Zn8Sn3GeO16 (Cm) was studied in r2SCAN+D3(BJ), where its enthalpy of mixing ΔH_mix from the Imma end members Zn2GeO4 and Zn2SnO4 equals 0.945 meV per atom.